Task: estimate the HSE06 hybrid DFT result for RhSb (Pnma) (after r2SCAN structural relaxation, unit cell with b < a < c).
Answer: average Fermi velocity 6.69 ×10⁵ m/s

Task: estimate the r2SCAN + SOC result for CLu5Si3 (P63/mcm) (geometry optimized at the r²SCAN level).
Answer: average Fermi velocity 2.87 ×10⁵ m/s

Q: What does r2SCAN meta-GGA give for Ba2Pd (Pnma) (after r2SCAN structural relaxation, unit cell with b < a < c)?
A: The average Fermi velocity is 3.24 ×10⁵ m/s.

Q: What does r2SCAN meta-GGA give for Al2CaSi2 (P-3m1) (geometry optimized at the r²SCAN level)?
A: The average Fermi velocity is 4.28 ×10⁵ m/s.

Q: What does DFT (PBEsol) give for Au2Lu5Te2 (Cmce) (r2SCAN-relaxed structure, b < c < a) (remark: without dispersion, so weakly bound layers or chains may lie too far apart)?
A: The average Fermi velocity is 1.92 ×10⁵ m/s.

Task: estimate the r2SCAN + SOC result for BaGa2H2 (P-3m1) (geometry optimized at the r²SCAN level) (remark: its Fermi surface is small, so slight doping could change this greatly).
Answer: average Fermi velocity 5.14 ×10⁵ m/s

Task: estimate the r2SCAN meta-GGA result for SrHg2Sn2 (C2/m) (r2SCAN structure, axes b < c < a).
Answer: average Fermi velocity 7.14 ×10⁵ m/s

Task: estimate the r2SCAN meta-GGA result for AuCdLa (P-62m) (geometry optimized at the r²SCAN level).
Answer: average Fermi velocity 4.31 ×10⁵ m/s

Q: What does DFT (PBEsol) give for CaHg3 (P63/mmc) (geometry optimized at the r²SCAN level)?
A: The average Fermi velocity is 8.97 ×10⁵ m/s.

Q: What does LAK give for Ge2Ru2Sr (I4/mmm) (geometry optimized at the r²SCAN level)?
A: The average Fermi velocity is 4.50 ×10⁵ m/s.

Task: estimate the DFT (PBEsol) result for Heusler GeNi2Zn (geometry optimized at the r²SCAN level).
Answer: average Fermi velocity 6.64 ×10⁵ m/s

Task: estimate the r2SCAN + SOC result for In2NSr4 (I41/amd) (geometry optimized at the r²SCAN level).
Answer: average Fermi velocity 3.49 ×10⁵ m/s

Q: What does DFT (PBEsol) give for AlPt2 (Pmma) (r2SCAN-relaxed structure, b < c < a)?
A: The average Fermi velocity is 3.48 ×10⁵ m/s.

Task: estimate the r2SCAN + SOC result for o-PRuZr (after r2SCAN structural relaxation, unit cell with b < a < c).
Answer: average Fermi velocity 3.02 ×10⁵ m/s

Task: estimate the HSE06 hybrid DFT result for tetragonal BaNi2P4 (geometry optimized at the r²SCAN level).
Answer: average Fermi velocity 6.14 ×10⁵ m/s

Q: What does HSE06 hybrid DFT give for Hf2Hg (I4/mmm) (geometry optimized at the r²SCAN level) (remark: the lattice has imaginary phonons at 295 K in one or more functionals)?
A: The average Fermi velocity is 6.16 ×10⁵ m/s.

Task: estimate the r2SCAN meta-GGA result for D019 Mg0.25Cd0.75 (geometry optimized at the r²SCAN level).
Answer: average Fermi velocity 11.6 ×10⁵ m/s

Task: estimate the r2SCAN meta-GGA result for Hg2Sr (P6/mmm) (geometry optimized at the r²SCAN level) (remark: the lattice has imaginary phonons at 295 K in one or more functionals).
Answer: average Fermi velocity 7.33 ×10⁵ m/s

Task: estimate the r2SCAN meta-GGA result for Be2Cu (Fd-3m) (geometry optimized at the r²SCAN level).
Answer: average Fermi velocity 9.41 ×10⁵ m/s

Task: estimate the DFT (PBEsol) result for ZrBeSi (P63/mmc) (r2SCAN structure).
Answer: average Fermi velocity 5.45 ×10⁵ m/s

Task: estimate the r2SCAN + SOC result for AsCu2 (P4/nmm) (geometry optimized at the r²SCAN level).
Answer: average Fermi velocity 8.37 ×10⁵ m/s

Q: What does HSE06 hybrid DFT give for NbNiP (Pnma) (after r2SCAN structural relaxation, unit cell with b < a < c)?
A: The average Fermi velocity is 5.38 ×10⁵ m/s.

Task: estimate the r2SCAN + SOC result for NiAs-type PtSb (P63/mmc) (geometry optimized at the r²SCAN level).
Answer: average Fermi velocity 8.73 ×10⁵ m/s

Q: What does r2SCAN + SOC give for Pt5ZnAs (P4/mmm) (r2SCAN structure)?
A: The average Fermi velocity is 4.74 ×10⁵ m/s.